According to r2SCAN molecular dynamics, the recoil ejection of S from the surface of initially bare Mo(110), then modified (added S: 14.3 per nm²) (kick along the outward normal to the S atom, which has 1 S-Mo bond to the surface and is outermost, 0.84 nm² cell at 0 K) (remark: this method missed its lab check on differences between elements' cohesive energies; from the kinematics of one elastic head-on hit from behind, so not a sputtering threshold) has a minimum He ion energy to give the threshold recoil of 15.4 eV, a minimum Ne ion energy to give the threshold recoil of 6.40 eV, a minimum Ar ion energy to give the threshold recoil of 6.14 eV, a minimum Kr ion energy to give the threshold recoil of 7.58 eV, a minimum Xe ion energy to give the threshold recoil of 9.62 eV and a minimum electron energy to give the threshold recoil of 82.1 keV.
According to r2SCAN molecular dynamics, the recoil ejection of F from the surface of α-Al2O3(0001) after fluorination, with 15.3 bridging F per nm² (θ = 25° from the outward normal, φ random over open azimuths, highest atom F with 2 F-Al surface bonds, 1.37 nm² cell, T = 0 K) (remark: not checked against measurements; from the kinematics of one elastic head-on hit from behind, so not a sputtering threshold) has a minimum He ion energy to give the threshold recoil of 16.1 eV, a minimum Ne ion energy to give the threshold recoil of 9.28 eV, a minimum Ar ion energy to give the threshold recoil of 10.6 eV, a minimum Kr ion energy to give the threshold recoil of 15.4 eV, a minimum Xe ion energy to give the threshold recoil of 21.0 eV and a minimum electron energy to give the threshold recoil of 74.8 keV.
According to r2SCAN molecular dynamics, the recoil ejection of O from the surface of initially adsorbate-free Al(100) slab with O added at an areal density of 6.3 nm⁻² (momentum imparted along the outward normal to the topmost atom, O, held to the surface by 3 O-Al bonds, 1.27 nm² surface cell at 0 K) (remark: this method missed its lab check on differences between elements' cohesive energies; from the kinematics of one elastic head-on hit from behind, so not a sputtering threshold) has a minimum He ion energy to give the threshold recoil of 16.5 eV, a minimum Ne ion energy to give the threshold recoil of 10.7 eV, a minimum Ar ion energy to give the threshold recoil of 13.0 eV, a minimum Kr ion energy to give the threshold recoil of 19.7 eV, a minimum Xe ion energy to give the threshold recoil of 27.3 eV and a minimum electron energy to give the threshold recoil of 72.1 keV.
According to r2SCAN molecular dynamics, the recoil ejection of Mo from the surface of monolayer of MoS2, then modified (S replaced by O: 0.7 per nm²) (kick along the outward normal to the Mo atom, which has 5 Mo-S and 1 Mo-O bonds to the surface and lies 1.63 Å below the highest atom, 1.40 nm² cell at 0 K) (remark: not checked against measurements; it probably has to squeeze past another atom; from the kinematics of one elastic head-on hit from behind, so not a sputtering threshold) has a minimum He ion energy to give the threshold recoil of 142 eV, a minimum Ne ion energy to give the threshold recoil of 38.0 eV, a minimum Ar ion energy to give the threshold recoil of 26.3 eV, a minimum Kr ion energy to give the threshold recoil of 21.9 eV, a minimum Xe ion energy to give the threshold recoil of 22.4 eV and a minimum electron energy to give the threshold recoil of 601 keV.
At the r2SCAN molecular dynamics level, the recoil ejection of F from the surface of fluorine-modified germanium (100) (starting surface: clean, p(2×2) asymmetric dimers, amount added: 12.5 atoms/nm²) (outermost F atom with 1 F-Ge bond to the surface, recoil along the outward surface normal, 1.28 nm² cell, 0 K) (remark: this method missed its lab check on differences between elements' cohesive energies; from the kinematics of one elastic head-on hit from behind, so not a sputtering threshold) shows a minimum He ion energy to give the threshold recoil of 9.21 eV, a minimum Ne ion energy to give the threshold recoil of 5.30 eV, a minimum Ar ion energy to give the threshold recoil of 6.06 eV, a minimum Kr ion energy to give the threshold recoil of 8.79 eV, a minimum Xe ion energy to give the threshold recoil of 12.0 eV and a minimum electron energy to give the threshold recoil of 44.0 keV.
According to r2SCAN molecular dynamics, the recoil ejection of Mg from the surface of clean MgO(100) after replacing O with 2 Cl at 5.7 nm⁻² (momentum imparted along the outward normal to Mg lying 1.42 Å below the uppermost atom and held to the surface by 6 Mg-Cl bonds, 1.41 nm² surface cell at 0 K) (remark: not checked against measurements; it probably has to squeeze past another atom; from the kinematics of one elastic head-on hit from behind, so not a sputtering threshold) has a minimum He ion energy to give the threshold recoil of 23.1 eV, a minimum Ne ion energy to give the threshold recoil of 11.3 eV, a minimum Ar ion energy to give the threshold recoil of 11.9 eV, a minimum Kr ion energy to give the threshold recoil of 16.1 eV, a minimum Xe ion energy to give the threshold recoil of 21.3 eV and a minimum electron energy to give the threshold recoil of 112 keV.
According to r2SCAN molecular dynamics, the recoil ejection of Cl from the surface of HCl-modified Si(100) (6.8 HCl nm⁻² added to the bare p(2×2) buckled-dimer surface) (outermost Cl atom with 1 Cl-Si bond to the surface, recoil along the outward surface normal, 1.18 nm² cell, 0 K) (remark: this method missed its lab check on differences between elements' cohesive energies; from the kinematics of one elastic head-on hit from behind, so not a sputtering threshold) has a minimum He ion energy to give the threshold recoil of 12.9 eV, a minimum Ne ion energy to give the threshold recoil of 5.07 eV, a minimum Ar ion energy to give the threshold recoil of 4.71 eV, a minimum Kr ion energy to give the threshold recoil of 5.61 eV, a minimum Xe ion energy to give the threshold recoil of 7.01 eV and a minimum electron energy to give the threshold recoil of 70.9 keV.